Formula, Symmetry, Case, Functional, Remark, Density of states within about 0.4 eV of the Fermi level [states/eV per atom]
Ag, Fm-3m, "Pt substituting for Ag, 12.5% Pt", WC, -, 0.261
La2NiIn10, "I4/mmm, #139", -, PBEsol, doubtful, 0.517